DFT results

We ran r2SCAN meta-GGA on Ni1 Pd1 Sn4 (P4/mmm) and found that its volume is 21.4 Å³ per atom.

When Hg2 K1 P1 Se4 (I222) is calculated with SevenNet-l3i5 (machine-learned potential) (remark: doubtful: it relaxed to a cell whose proportions differ from the given one's by over 8%), the energy of formation is -0.37 eV per atom.

When Be1 Cd3 Te4 (I$\bar{4}$2m) (sheared by +3.38% between the [100] and [001] axes) is calculated with DFT (PBEsol), the energy relative to the unstrained cell is 2.700 meV/atom and the shear stress is 0.841 GPa.

We ran HSE06 hybrid DFT on Ca3 O14 Sc3 Sn2 Ta1 (P321) and found that its lattice constant a is 8.394 Å, its lattice constant c is 5.301 Å, its density is 4.607 g/cm³, its mean distance to the nearest neighbour is 2.019 Å, its shortest distance from O to its first shell of neighbours is 1.924 Å and its longest distance from O to its first shell of neighbours is 2.038 Å.